Al2GeO4F2 (space group Pnma), Cl_O defect, 4c position, (x, y, z) = (0.03, 0.25, 0.28), growth chemical potentials minimizing the defect's E_form | r2SCAN with HSE06 band edges | midgap formation energy: 2.33 eV